DFT results

1. InGaAl4N6 (space group Cm): DFT (LDA) (remark: doubtful: it includes the strain energy of another functional's geometry) mixing energy relative to GaAl₂N₃ and InAl₂N₃ in the Cm structure 0.708 meV atom⁻¹